TiN [Fm-3m, No. 225], step along [011] on the (100) surface, unreconstructed, one layer high by r2SCAN+rVV10 on rescaled PBEsol geometries (remark: not checked against measurements; not resolved from the numerical error) -> step-step repulsion strength A (energy per length A/w² at step spacing w) 989 meV Å
AlRu [Pm-3m, No. 221], step along [010] on the Al-ended (100) surface, unreconstructed, one layer high by DFT (PBEsol) (remark: not checked against measurements; not resolved from the numerical error) -> step-step repulsion strength A (energy per length A/w² at step spacing w) 320 meV Å